DFT results

Calculations on the band of the bend of OH bonded to two Ga (one mode per cell) at the reacting site after the step O-GaMe2* + H2O → O-GaMe(OH)* + CH4 (earlier: GaMe3 binds at O-H and loses Me as CH4) on amorphous InGaZnO4 with 6.9 OH per nm² (1.2 nm² cell) with PBEsol (remark: not checked against measurements; one small patch, and a learned potential made the glass; the product may have lower forms) yield an infrared intensity (per cell, field normal to the surface) of 27 km/mol. With PBEsol, we obtain for the band of the bend of CH bonded to two C and Ru (the 2nd highest in wavenumber of 5 such; 2 modes per cell) at the reacting site after the step RuCp2 → C10H9Ru* + H* (RuCp2 dissociates at a C-H bond of a ring) on Ru(0001) with hcp-site O at one-quarter-monolayer coverage in a (2×2) arrangement (1.0 nm² supercell) (remark: not checked against measurements; the product may have lower forms) an infrared intensity (per cell, field normal to the surface) of 0.3 km/mol.